DFT results

DFT (r2SCAN) run on InAlN2 in P3m1, Sn substituting for In (site 3 of 3), 1 in 9 finished: substitutional energy = 1.25 eV
DFT-PBEsol run on MoCrC₂ in P6₃/mmc, Hf-on-Mo substitution, 1/8 substitution (remark: doubtful) finished: substitutional energy = 0.21 eV